{"formula": "BP(001)/ScGe interface", "xc": "r²SCAN with HSE06 band edges", "remark": "this method failed its lab check", "electron barrier [eV]": 0.83, "hole barrier [eV]": 1.12}
{"formula": "crystalline Hf3Tl deposited on a-Al2O3", "xc": "r2SCAN meta-GGA", "remark": "a learned potential made the glass", "work function of the parted electrode [eV]": 3.946, "unrelaxed work of separation [J/m²]": 3.436}